{"compound": "Al2Ga2YLa", "space_group": "P-3m1", "system": "neutral interstitial La, 24 atoms/cell", "method": "LDA", "density of states within about 0.4 eV of the Fermi energy [states/eV per atom]": 0.419}
{"compound": "V3S2", "system": "substitutional Ti on the vanadium site (13-fold site) in a sheet, x_Ti = 6.67%", "method": "PBEsol", "density of states within about 0.4 eV of the Fermi energy [states/eV per atom]": 0.706}
{"compound": "NbZr3HfN5", "space_group": "R3m", "system": "neutral Zr vacancy defect (site 1 of 3), 30 atoms/cell", "method": "r2SCAN", "density of states within about 0.4 eV of the Fermi energy [states/eV per atom]": 0.316}
{"compound": "AuAg2", "space_group": "Immm", "system": "Pd substituting for Au, 1 in 9", "method": "HSE06", "remark": "doubtful", "density of states within about 0.4 eV of the Fermi energy [states/eV per atom]": 0.219}